According to DFT-r2SCAN, MoSc2O5 (P1, No. 1) has a largest site-resolved magnetic moment of 1.26 Bohr magnetons, a Js of 0.25 T and an energy by which FM order is favored over the best competing order of 3 meV per magnetic atom. At the r2SCAN+U level, MoFeO4 (Pnc2, No. 30) shows a largest site-resolved magnetic moment of 3.96 Bohr magnetons, a Js of 0.00 T and an energy by which FM order is favored over the best competing order of -73 meV per magnetic atom. According to DFT-PBEsol, Al3Cu8Ti4Hf (Pm-3m, No. 221) has a largest site-resolved magnetic moment of 0.24 Bohr magnetons, a Js of 0.07 T and a Fermi-level spin polarization magnitude of 6 %. At the r2SCAN+U level, Fe2W2O9 (Cmc21) shows a largest site-resolved magnetic moment of 3.68 Bohr magnetons, a Js of 0.00 T and an energy by which FM order is favored over the best competing order of -172 meV per magnetic atom. At the r2SCAN+U level, CaFeScO4 (Pnma) shows a largest site-resolved magnetic moment of 3.98 Bohr magnetons, a Js of 0.00 T and an energy by which FM order is favored over the best competing order of -7 meV per magnetic atom. According to r2SCAN+rVV10, ReBrCl3 (Pbca, No. 61) has a largest site-resolved magnetic moment of 1.61 Bohr magnetons, a Js of 0.00 T and an energy by which FM order is favored over the best competing order of -18 meV per magnetic atom. As measured, NiS (B8 (NiAs type), P63/mmc) has an ordered moment of 1.5 μB (for Ni, at 0 K). According to r2SCAN+rVV10, β-NiS (remark: the magnetic order is undecided) has a largest site-resolved magnetic moment of 0.29 Bohr magnetons, a Js of 0.00 T, a Fermi-level spin polarization magnitude of 0.00 % and an energy by which FM order is favored over the best competing order of -1 meV per magnetic atom. According to DFT-r2SCAN, MnTi6Ge (F4132, No. 210) has a largest site-resolved magnetic moment of 3.06 Bohr magnetons, a Js of 0.00 T, a Fermi-level spin polarization magnitude of 0.00 % and an energy by which FM order is favored over the best competing order of -8 meV per magnetic atom. At the r2SCAN+U level, MoMn2LiO4 (I4/mmm, No. 139) shows a largest site-resolved magnetic moment of 4.19 Bohr magnetons, a Js of 0.00 T and an energy by which FM order is favored over the best competing order of -123.7 meV per magnetic atom. At the r2SCAN+rVV10 level, SnFeAs (P21/m, No. 11) shows a largest site-resolved magnetic moment of 1.93 Bohr magnetons, a Js of 0.00 T, a Fermi-level spin polarization magnitude of 0.00 % and an energy by which FM order is favored over the best competing order of -120 meV per magnetic atom. At the r2SCAN+rVV10 level, BePtSe3 (P3m1) shows a largest site-resolved magnetic moment of 0.16 Bohr magnetons, a Js of 0.00 T, a Fermi-level spin polarization magnitude of 29 % and an energy by which FM order is favored over the best competing order of 6 meV per magnetic atom. At the DFT-r2SCAN level, Fe8Nb3Sc (P-3m1, No. 164) shows a largest site-resolved magnetic moment of 2.65 Bohr magnetons, a Js of 1.16 T, a Fermi-level spin polarization magnitude of 36 % and an energy by which FM order is favored over the best competing order of 19 meV per magnetic atom.